| Formula | System | Method | Electron effective mass m* [mₑ] |
|---|---|---|---|
| smithsonite (zinc carbonate) | +3% biaxial strain in the (10-10) plane | PBE | 0.66 |